First-principles data

the gas-phase reaction e + GeH2(NH2) → GeH(NH2) + H⁺ + 2e was studied in B2GP-PLYP-D3(BJ)//ωB97X-D3(BJ) (remark: not checked against measurements), where its thermochemical threshold energy at 0 K equals 15.22 eV.

the gas-phase ion-pair dissociation e⁻ + SiH2I → SiH2⁺ + I⁻ + e⁻ was studied in ωB97M-V//ωB97X-D3(BJ) (remark: not checked against measurements), where its thermochemical threshold energy at 0 K equals 8.22 eV.

Within ωB97M-V//ωB97X-D3(BJ), the gas-phase dissociative electron attachment e⁻ + ZrF4 → ZrF3⁻ + F (remark: not checked against measurements) is found to have a thermochemical threshold energy at 0 K of 5.70 eV.

the gas-phase dissociative electron attachment e⁻ + MgHEt → MgH⁻ + C2H5 was studied in CCSD(T)//ωB97X-D3(BJ) (remark: not checked against measurements), where its thermochemical threshold energy at 0 K equals 1.57 eV.